Calculated properties

| formula | case | method | remark | result |
|---|---|---|---|---|
| amorphous SiO2 film surface with an areal OH density of 4.1/nm² | reaction O-H* + Ru(C6H6)(chd) → O-Ru(C6H6)(chd·H)* (Ru(C6H6)(chd) = (benzene)(1,3-cyclohexadiene)ruthenium) at a full inhibitor layer of (dimethylamino)trimethylsilane (bound by SiMe3(NMe2) + H* → SiC3H9* + C2H7N; 2.8 per nm²), 1.45 nm² cell | optB88-vdW//r2SCAN+rVV10 | not checked against measurements; a spectator ligand has slipped on or left its metal; one patch of a glass that a learned potential made; the slab has a lower form | TS energy relative to separated reactants 2.61 eV; ΔE‡ (from the adsorbed state) 3.47 eV; transition-state destabilization by the inhibitor (positive if raised), inhibited minus uninhibited surface at their respective best sites 3.14 eV; final-state energy with products adsorbed, relative to reactants at infinite separation 2.12 eV |
| clean (110) surface of tungsten | reaction [CH2O]* + Ru(EtCp)2 → EtCp* + [CH2O]Ru(EtCp)* (Ru(EtCp)2 = bis(ethylcyclopentadienyl)ruthenium) at a full inhibitor layer of trimethoxy(propyl)silane (bound by Si(nPr)(OMe)3 → SiC5H13O2* + CH2O* + ½ H2; 2.0 per nm²), 1.48 nm² cell | rev-vdW-DF2//r2SCAN+rVV10 | not checked against measurements; from a constrained structure, not a true saddle | TS energy relative to separated reactants 4.90 eV; ΔE‡ (from the adsorbed state) 5.82 eV |
| clean (0001) surface of ruthenium | reaction Ru(EtCp)2 → C14H17Ru* + H* (by C-H scission; Ru(EtCp)2 = bis(ethylcyclopentadienyl)ruthenium) at a full inhibitor layer of methoxytrimethylsilane (bound by SiMe3(OMe) → SiC4H11O* + ½ H2; 2.5 per nm²), 1.57 nm² cell | r2SCAN+rVV10 | not checked against measurements; an unconfirmed saddle | TS energy relative to separated reactants 0.69 eV; ΔE‡ (from the adsorbed state) 1.39 eV; transition-state destabilization by the inhibitor (positive if raised), inhibited minus uninhibited surface at their respective best sites 2.98 eV |
| (0001) surface of β-Si3N4 terminated by NH2 (6.0 nm⁻²) and NH (6.0 nm⁻²) | etch step (*N)2(*NH)GeF + HCl(g) → (*N)2GeClF···*NH2 (HCl adding across the Ge-N back bond (to *NH); Ge in place of the reacting Si atom), 1.50 nm² cell | HSE06-D3(BJ)//r2SCAN+rVV10 with a ωB97M-V cluster correction | r2SCAN+rVV10 missed its lab check on barriers; a higher saddle may lie on the way | barrier height relative to the separated reactants 0.41 eV; reverse energy barrier ΔE‡ relative to an intermediate 0.98 eV |
| organosilicate glass (SiCOH) with two methyl groups to three Si (modelled as Si27C18O45H54) | reaction Si-CH3 + HBr → Si-Br + CH4 of one molecule with one Si-CH3 bond, at one 1.83 Å bond picked for a low transition state, with the attacked Si bonded to 3 O and 1 C, and the leaving C to 3 H and 1 Si at angles of 110°, 110° and 113° to the bond | r2SCAN on r2SCAN+rVV10 geometries | barely checked against measurements; the glass is a bond-switching model; probably about 0.2 eV too low, to judge by coupled cluster on molecules | TS energy (relative to the isolated molecule and bare glass) 1.47 eV; activation energy Ea from the lowest-energy pre-reaction state at the bond 1.56 eV |
| amorphous TiO2 film surface with an areal OH density of 4.1/nm² | reaction O-H* + Ru(EtCp)2 → O-Ru(EtCp)* + EtCpH (Ru(EtCp)2 = bis(ethylcyclopentadienyl)ruthenium) at a full inhibitor layer of pyridine (bound by pyridine + H* → C5H6N*; 1.4 per nm²), 1.46 nm² cell | rev-vdW-DF2//r2SCAN+rVV10 | not checked against measurements; one patch of a glass that a learned potential made; the reference layer relaxed to a lower form | TS energy relative to separated reactants 1.46 eV; ΔE‡ (from the adsorbed state) 2.29 eV; transition-state destabilization by the inhibitor (positive if raised), inhibited minus uninhibited surface at their respective best sites 1.01 eV; final-state energy with products adsorbed, relative to reactants at infinite separation 0.70 eV; E(separated products) − E(separated reactants) 1.58 eV |
| clean (110) surface of molybdenum | reaction Mo(NMe2)4 → C8H23MoN4* + H* (by C-H scission; Mo(NMe2)4 = tetrakis(dimethylamido)molybdenum) at a full inhibitor layer of butanethiol (bound by BuSH → C4H9S* + ½ H2; 5.9 per nm²), 1.54 nm² cell | rev-vdW-DF2//r2SCAN+rVV10 | not checked against measurements; a structure isn't fully relaxed; from a constrained structure, not a true saddle; its electronic state is in doubt; the inhibitors move aside, over an unknown barrier | TS energy relative to separated reactants 6.73 eV; ΔE‡ (from the adsorbed state) 7.14 eV; transition-state destabilization by the inhibitor (positive if raised), inhibited minus uninhibited surface at their respective best sites 10.27 eV |
| clean C54-TiSi2(001) surface | reaction Ru(chd)(CO)3 → C9H7O3Ru* + H* (by C-H scission; Ru(chd)(CO)3 = tricarbonyl(1,3-cyclohexadiene)ruthenium), 1.57 nm² cell | r2SCAN+rVV10 | this method missed its lab check on barriers; the slab has a lower form | TS energy relative to separated reactants -2.27 eV |
| AlN(0001) with a mixed 3:1 NH2:NH3 termination, one group on every top Al atom | reaction N-H* + Ru(EtCp)2 → N-Ru(EtCp)* + EtCpH (Ru(EtCp)2 = bis(ethylcyclopentadienyl)ruthenium), 1.00 nm² cell | r2SCAN+rVV10 | this method missed its lab check on barriers; a lower path may exist; the polar slab has an unscreened field | TS energy relative to separated reactants 2.75 eV |
| amorphous HfO2 with 6.7 OH per nm² | reaction Ru(tmm)(CO)3 → Ru(tmm)(CO)2* + CO (Ru(tmm)(CO)3 = tricarbonyl(trimethylenemethane)ruthenium) at a full inhibitor layer of trimethoxy(propyl)silane (bound by Si(nPr)(OMe)3 + H* → SiC5H13O2* + CH4O; 2.5 per nm²), less one molecule per cell,, 1.19 nm² cell | HSE06-D3(BJ)//r2SCAN+rVV10 | not checked against measurements; one patch of a glass that a learned potential made | TS energy relative to separated reactants 1.28 eV; ΔE‡ (from the adsorbed state) 2.04 eV; transition-state destabilization by the inhibitor (positive if raised), inhibited minus uninhibited surface at their respective best sites 0.57 eV; final-state energy with products adsorbed, relative to reactants at infinite separation 1.01 eV; E(separated products) − E(separated reactants) 1.14 eV |
| 2×1-reconstructed Si(100) with both atoms of each dimer terminated by one H apiece | reaction Si-H* + Hf(MeCp)2Me2 → Si-Me* + HfH(MeCp)2Me (Hf(MeCp)2Me2 = dimethylbis(methylcyclopentadienyl)hafnium), 1.18 nm² cell | optB88-vdW//r2SCAN+rVV10 | r2SCAN+rVV10 missed its lab check on barriers | TS energy relative to separated reactants 0.37 eV |
| a-SiO2 with OH:Si = 1:6 (Si36O75H6 cell) | reaction Si-OH + NH3 → Si-NH2 + H2O of one molecule with one Si-OH bond, at one 1.62 Å bond picked for a low product, with the attacked Si bonded to 4 O, and the leaving O to 1 H and 1 Si at an angle of 114° to the bond | r2SCAN+rVV10 | barely checked against measurements; the glass is a bond-switching model; probably about 0.2 eV too low, to judge by coupled cluster on molecules; the highest of 2 saddles | TS energy (relative to the isolated molecule and bare glass) 1.14 eV |
| clean (111) surface of copper | reaction HexSH → C6H13S* + H* (by S-H scission; HexSH = hexanethiol), 0.88 nm² cell | rev-vdW-DF2//r2SCAN+rVV10 | r2SCAN+rVV10 missed its lab check on barriers | TS energy relative to separated reactants -0.62 eV |
| hydrogenated a-SiCN containing 39 atom % H (Si36N22C28H54 supercell) | reaction Si-N + H2O → Si-OH + H-N of one molecule with one Si-N bond, at one 1.72 Å bond picked as typical, with the attacked Si bonded to 4 N, and the leaving N to 3 Si at angles of 120° and 127° to the bond | PBE0-D3(BJ) on r2SCAN+rVV10 geometries | barely checked against measurements; the glass is a bond-switching model; other bonds change too; probably about 0.2 eV too low, to judge by coupled cluster on molecules; the attacked bond doesn't fully break | TS energy (relative to the isolated molecule and bare glass) 1.47 eV; activation energy Ea from the lowest-energy pre-reaction state at the bond 1.81 eV |
| monoclinic ZrO2(-111), hydroxylated (4.5 bridging OH per nm²) | reaction O-[C3H9Si]* + Zr(NMe2)4 → O-Zr(NMe2)3* + [C3H9Si]NMe2 (Zr(NMe2)4 = tetrakis(dimethylamido)zirconium) at a full inhibitor layer of (dimethylamino)trimethylsilane (bound by SiMe3(NMe2) + H* → SiC3H9* + C2H7N; 3.0 per nm²), 1.33 nm² cell | r2SCAN+rVV10 | not checked against measurements; a higher saddle may lie on the way; from a constrained structure, not a true saddle | TS energy relative to separated reactants 2.81 eV; ΔE‡ (from the adsorbed state) 3.52 eV |
| amorphous SiOCN containing 11 atomic percent hydrogen (modeled as Si40O40N18C10H14) | reaction Si-C + HF → Si-F + H-C of one molecule with one Si-C bond, at one 1.98 Å bond picked for a low product, with the attacked Si bonded to 3 O and 1 C, and the leaving C to 2 H and 2 Si at angles of 101°, 102° and 140° to the bond | rev-vdW-DF2 on r2SCAN+rVV10 geometries | barely checked against measurements; the glass is a bond-switching model; probably about 0.2 eV too low, to judge by coupled cluster on molecules | TS energy (relative to the isolated molecule and bare glass) 0.98 eV; activation energy Ea from the lowest-energy pre-reaction state at the bond 1.48 eV |
| clean TiN(100) | reaction MoO2Cl2 → MoO2Cl* + Cl* at a full inhibitor layer of butylphosphonic acid (bound by BuPO3H2 → PC4H10O3* + ½ H2; 5.6 per nm²), 1.78 nm² cell | optB88-vdW//r2SCAN+rVV10 | not checked against measurements; from a constrained structure, not a true saddle; its electronic state is in doubt | TS energy relative to separated reactants 5.83 eV; ΔE‡ (from the adsorbed state) 6.40 eV; transition-state destabilization by the inhibitor (positive if raised), inhibited minus uninhibited surface at their respective best sites 9.31 eV |
| hydrogenated amorphous silicon carbonitride (SiCN:H) with 21% H (modelled as Si46N32C26H28) | reaction Si-H + NH3 → Si-NH2 + H2 of one molecule with one Si-H bond, at one 1.49 Å bond picked as typical, with the attacked Si bonded to 1 H, 1 N and 2 C, and the leaving H to 1 Si | PBE0-D3(BJ) on r2SCAN+rVV10 geometries | barely checked against measurements; the glass is a bond-switching model; this glass's gap and easiest reactions may be those of defects; probably about 0.2 eV too low, to judge by coupled cluster on molecules; the highest of 2 saddles; a higher saddle may lie on the way | TS energy (relative to the isolated molecule and bare glass) 1.67 eV |
| amorphous Al2O3 film surface with an areal OH density of 7.2/nm² | reaction [C6H6N]* + MoO2Br2 → Br* + [C6H6N]MoO2Br at a full inhibitor layer of aniline (bound by aniline + OH* → C6H6N* + H2O; 4.5 per nm²), 1.11 nm² cell | optB88-vdW//r2SCAN+rVV10 | not checked against measurements; from a constrained structure, not a true saddle; one patch of a glass that a learned potential made; the slab has a lower form; the top may be a constrained point on the way into the layer | TS energy relative to separated reactants 1.17 eV |
| clean (111) surface of platinum | reaction Ru(PhEt)(Et-chd) → C16H21Ru* + H* (by C-H scission; Ru(PhEt)(Et-chd) = (1-ethyl-1,4-cyclohexadiene)(ethylbenzene)ruthenium), 1.07 nm² cell | r2SCAN+rVV10 | this method missed its lab check on barriers; crowded by its periodic images; its electronic state is in doubt | TS energy relative to separated reactants -2.80 eV |
| F-doped silicon oxide (SiOF) with 7 at.% F (amorphous Si36F8O68 model) | reaction Si-O + HF → Si-F + H-O of one molecule with one Si-O bond, mean over 3 typical bonds | rev-vdW-DF2 on r2SCAN+rVV10 geometries | barely checked against measurements; the glass is a bond-switching model; probably about 0.2 eV too low, to judge by coupled cluster on molecules | TS energy (relative to the isolated molecule and bare glass) 1.03 eV; activation energy Ea from the lowest-energy pre-reaction state at the bond 1.19 eV |
| amorphous phase of HfSiO4 | reaction Si-O + H2 → Si-H + H-O of one molecule with one Si-O bond, at one 1.6 Å bond picked for a low product, with the attacked Si bonded to 4 O, and the leaving O to 2 Si at an angle of 130° to the bond | rev-vdW-DF2 on r2SCAN+rVV10 geometries | barely checked against measurements; a learned potential made the glass; probably about 0.2 eV too low, to judge by coupled cluster on molecules; the search is unsure in glasses with a metal; the attacked bond doesn't fully break | TS energy (relative to the isolated molecule and bare glass) 1.65 eV; activation energy Ea from the lowest-energy pre-reaction state at the bond 1.65 eV |
| CH2-bridged OSG (SiCOH) with CH2 at 25% of the bridging sites (modeled as Si32C16O48H32) | reaction Si-O + HBr → Si-Br + H-O of one molecule with one Si-O bond, at one 1.63 Å bond picked for a low transition state, with the attacked Si bonded to 3 O and 1 C, and the leaving O to 2 Si at an angle of 130° to the bond | rev-vdW-DF2 on r2SCAN+rVV10 geometries | barely checked against measurements; the glass is a bond-switching model; probably about 0.2 eV too low, to judge by coupled cluster on molecules; the attacked bond doesn't fully break | TS energy (relative to the isolated molecule and bare glass) 0.75 eV; activation energy Ea from the lowest-energy pre-reaction state at the bond 1.00 eV |